DFT results

| compound | case | method | remark | quadrupole coupling C_Q of ¹⁷O [MHz] |
|---|---|---|---|---|
| reduced-density amorphous InGaZnO4 (ρ = 5.53 g cm⁻³) | O atom (bonded to 1 In and 3 Zn at 1.93 to 2.11 Å), quenched, defect-free, sample ID 4 | LAK on r2SCAN geometries | such values missed their lab check; a learned potential made the glass | 1.95 |